Calculated properties

- Ca-substituted m-phase ZrO2 (P21/c) with a Ca cation fraction of 3.12% and a compensating O-vacancy fraction of 1.56%, clamped to the polar phase's (001) plane at +1% biaxial strain, in its own lowest orientation, one quasi-random Zr31CaO63 cell: LDA (remark: not checked against measurements) total energy relative to the ferroelectric orthorhombic (Pca2_1) film -35.6 meV per formula unit